{"formula": "rutile O2Sn", "case": "defect pair of an Al substitutional on Sn and the O vacancy, charge +2, spin 1/2, about Cs symmetry, nucleus: Al with 5 O at 1.79 to 2.03 Å, part of the defect, 2.03 Å from the atom with the most spin", "xc": "DD-PBE0 on HSE06 geometries", "remark": "the isotropic part lacks core polarization", "²⁷Al isotropic hyperfine coupling constant [MHz]": -16.1, "axial hyperfine coupling constant b of ²⁷Al with A∥ = a + 2b [MHz]": 0.99}
{"formula": "alpha-Al2O3", "case": "Sb substitutional on Al, charge -1, spin 1/2, about C3 symmetry, nucleus: Al with 6 O at 1.80 to 1.99 Å, 3.94 Å from the atom with the most spin, mean of 3 alike", "xc": "DD-PBE0 on HSE06 geometries", "remark": "the isotropic part lacks core polarization", "²⁷Al isotropic hyperfine coupling constant [MHz]": 3.25, "axial hyperfine coupling constant b of ²⁷Al with A∥ = a + 2b [MHz]": 0.47}
{"formula": "AlN", "case": "N self-interstitial, charge 0, spin 1/2, about Cs symmetry, nucleus: Al with 4 N at 1.84 to 1.88 Å, 2.56 Å from the atom with the most spin, mean of 2 alike", "xc": "PBEsol on HSE06 geometries", "remark": "the isotropic part lacks core polarization", "²⁷Al isotropic hyperfine coupling constant [MHz]": 59.4, "axial hyperfine coupling constant b of ²⁷Al with A∥ = a + 2b [MHz]": 7.53}
{"formula": "m-HfO2", "case": "defect pair of an Al substitutional on Hf and a N substitutional on O, charge +1, spin 1/2, on the O site with 3 Hf at a mean 2.08 Å, about C1 symmetry, nucleus: Al with 4 O at 1.86 to 1.89 Å and 1 N at 1.88 Å, part of the defect, 1.88 Å from the atom with the most spin", "xc": "PBEsol on HSE06 geometries", "remark": "this charge is never the stable one; the isotropic part lacks core polarization", "²⁷Al isotropic hyperfine coupling constant [MHz]": -25.4, "axial hyperfine coupling constant b of ²⁷Al with A∥ = a + 2b [MHz]": 1.26}